ωB97X-D3(BJ) predicts that gaseous C2H⁺ (triplet, cation of: ethynyl radical) has a C-C distance of 1.249 Å, a C-H bond length of 1.086 Å and a C-C-H angle of 180 degrees.